Compound	Symmetry	Case	Theory	Remark	Formation energy [eV]
ordered Sn₀.₂Si₀.₈C	R3m, no. 160	point defect Liᵢ⁰, 30-atom cell, from the pure elements	r²SCAN	doubtful: it includes the strain energy of another functional's geometry	2.13
NbMoSe₂S₂	P3m1, no. 156	point defect Se_{Mo}⁰, 24-atom cell, from the pure elements	PET-OMAD-S (machine-learned potential)	doubtful: it includes the strain energy of another functional's geometry	4.83
Hf₂Zr₂CN₃	Imm2, no. 44	point defect V_{N}⁰ (site 1 of 3), 32-atom cell, from the pure elements	GGA-PBEsol	-	3.88
WB₄	Immm, no. 71	point defect V_{W}⁰, under +1.5% of biaxial strain in the (001) plane, 40-atom cell, W-rich	optB88-vdW	doubtful: it includes the strain energy of another functional's geometry	3.81
sulvanite Cu3NbS4	P-43m	neutral Nb-on-Cu antisite, 32-atom cell, from the pure elements	GGA-PBE	doubtful: it includes the strain energy of another functional's geometry	1.28
ordered In₀.₅Ga₀.₅Se	P3m1, no. 156	point defect V_{Se}⁰ (site 1 of 6), 36-atom cell, from the pure elements	r²SCAN+D3(BJ)	-	3.54
TiSiC₂	R3m, no. 160	point defect V_{C}⁰ (next to 3 Si and 1 Ti), under -1% of biaxial strain in the (0001) plane (on the ordered crystal's own axes), 64-atom cell, from the pure elements	PET-MAD-S 1.6 (machine-learned potential)	-	1.80
monoclinic NbTe₂	-	point defect V_{Nb}⁰ (site 1 of 2), 27-atom cell, Nb-rich	GGA-PBEsol	-	3.11
FeNiB₂	Amm2, no. 38	point defect V_{B}⁰ (site 1 of 2), 24-atom cell, from the pure elements	r²SCAN	doubtful: it includes the strain energy of another functional's geometry	1.31
SnCuPF	P4/mmm	neutral Cu vacancy, 32-atom cell, from the pure elements	GGA-PBE	-	-0.24
Mg3ZnO4	R-3m	neutral O vacancy (next to 6 Mg), 32-atom cell, from the pure elements	SevenNet-l3i5 (machine-learned potential)	-	6.85
ordered Cd₀.₇₅Zn₀.₂₅S	P3m1, no. 156	point defect V_{Cd}⁰ (site 1 of 3), 32-atom cell, from the pure elements	GGA-PBE	doubtful	3.89
ordered MgGe₀.₅Si₀.₅N₂	Pc, no. 7	point defect Ge_{Si}⁰, 32-atom cell, from the pure elements	revPBE+D3(BJ)	doubtful: it includes the strain energy of another functional's geometry	2.56
ordered Sc₀.₈₇₅In₀.₁₂₅N	C2/m, no. 12	point defect Liᵢ⁰, 32-atom cell, from the pure elements	vdW-DF-cx	doubtful: it includes the strain energy of another functional's geometry	2.74
Au₂InGa₂	P6₃/mmc, no. 194	point defect Au_{Ga}⁰, 30-atom cell, from the pure elements	SevenNet-l3i5 (machine-learned potential)	-	0.44
cassiterite (SnO₂)	-	point defect V_{O}⁰, 24-atom cell, Sn-rich	PET-OMat-S (machine-learned potential)	-	1.49
IrPt2PdSi4	Pm	neutral Pd vacancy, under +2% of biaxial strain in the (001) plane (on the ordered crystal's own axes), 32-atom cell, from the pure elements	GGA-PBE	-	2.19
ordered Al₀.₇₅In₀.₂₅P₀.₂₅As₀.₇₅	Amm2, no. 38	point defect As_{In}⁰, 32-atom cell, from the pure elements	GGA-PBEsol	-	1.73
pyrite-type PtBi2	Pa-3	neutral Pt vacancy, 24-atom cell, Bi-rich	GGA-PBEsol	-	0.91
Hf4ZrC5	R-3m	neutral C vacancy (site 1 of 3), 30-atom cell, from the pure elements	PET-MAD-S 1.6 (machine-learned potential)	-	1.16
MgCuAl2	Cmcm	neutral Al interstitial, 32-atom cell, from the pure elements	GGA-PBEsol	-	2.00
ordered Sn₀.₇₅Ge₀.₂₅Se₂	C2/m, no. 12	point defect V_{Se}⁰ (site 1 of 4), 24-atom cell, from the pure elements	DFT-LDA	doubtful: it includes the strain energy of another functional's geometry	1.38
W3MoSe7Te	Cm	neutral Se vacancy (site 3 of 7), 24-atom cell, from the pure elements	rVV10	-	3.05
TaWN₂	P6̄m2, no. 187	point defect V_{W}⁰, 36-atom cell, from the pure elements	PW91	doubtful: it includes the strain energy of another functional's geometry	-2.53
ordered CdSe₀.₅Te₀.₅	P4̄m2, no. 115	point defect Cd_{Te}⁰, 32-atom cell, from the pure elements	GGA-PBE	-	2.30
GeSi₈C₃	P3m1, no. 156	point defect V_{C}⁰ (site 2 of 3), 36-atom cell, from the pure elements	GGA-PBEsol	doubtful	-3.31
Ba₄Zr₃SnO₁₂	P4/mmm, no. 123	point defect V_{Zr}⁰ (site 1 of 2), 40-atom cell, from the pure elements	GGA-PBEsol	-	16.73
MgPb₂SSe₂	P3̄m1, no. 164	point defect Pb_{Mg}⁰, 24-atom cell, from the pure elements	r²SCAN	-	1.73
Nb2CAs MAX phase	P63/mmc	neutral C vacancy, 32-atom cell, from the pure elements	MACE-MPA-0 (machine-learned potential)	-	1.41
ordered Sn₀.₂₅Ge₀.₁₂₅Si₀.₆₂₅	Pm, no. 6	point defect Cuᵢ⁰, 32-atom cell, from the pure elements	DFT-LDA	-	1.18
alpha-Ti	P63/mmc	neutral H interstitial, 36-atom cell, from the pure elements	MACE-MPA-0 (machine-learned potential)	-	-0.62
SrAu2O4	I41/a	neutral O interstitial, 28-atom cell, from the pure elements	optB88-vdW	doubtful: it includes the strain energy of another functional's geometry	1.56